Computed values

GW (G0W0@r²SCAN) predicts that SrO₂ (110) (space group Immm) (slab thickness = 9.1 Å) (remark: doubtful) has a calculated minimum direct band gap of 5.747 eV.
PBEsol+DMFT gives ZrVTe₄ (space group P2/m) a calculated band gap Eg of 0.00 eV.
HSEsol gives a (110)-oriented slab of Fe₄PtNi (with a thickness of about 8 Å, orientation given in the ordered crystal's own axes) a calculated band gap Eg of 0.00 eV.
DFT (PBEsol) gives Fe₆CoPt₂Ni (space group P4mm) (remark: without LO-TO splitting) a highest phonon wavenumber at q = 0 (without LO–TO splitting) of 306 cm⁻¹.
MACE-MPA-0 (machine-learned potential) predicts that HfZrAg (space group I4mm) has an elastic tensor component C44 of 64.93 GPa, a Poisson's ratio νH in the Hill approximation of 0.329, an isotropic aggregate VP of 4.015 km s⁻¹, a S-wave velocity of the polycrystalline material of 2.025 km s⁻¹ and a Debye temperature from elastic constants of 244.8 K.
SOGGA gives Zr₂NiZn₃ (space group P6₃/mmc) an average DOS within approximately ±0.4 eV of the Fermi level of 0.875 states/eV per atom.
AM05 gives a neutral Sr antisite on the Te site in SrTeO₄ (space group C2/c) (vs. pure elements, 24 atoms/cell) (remark: doubtful: it includes the strain energy of another functional's geometry) a formation energy of 2.94 eV.
HSE06 hybrid DFT predicts that a free-standing 2D crystal of WSnS₄ (space group Pmmn) (2-layer stack) has a calculated band gap Eg of 0.00 eV.
r2SCAN meta-GGA gives Ba₃Rh (110) (space group Cmcm) (slab thickness = 12.2 Å) a surface energy γ of 0.49 J m-2.
DFT (PBEsol) gives CrRu₅ (space group Amm2) an average DOS within approximately ±0.4 eV of the Fermi level of 0.930 states/eV per atom.
PBEsol+U predicts that a neutral O interstitial in NiTeO4 (space group P-1) (36-atom cell) has a total magnetization of the cell of 0.000 μ_B and a maximum local spin moment of 1.765 μ_B.
HSE12s predicts that Ca₂Ir₃RhP₄ (space group C222) has an average DOS within approximately ±0.4 eV of the Fermi level of 0.288 states/eV per atom.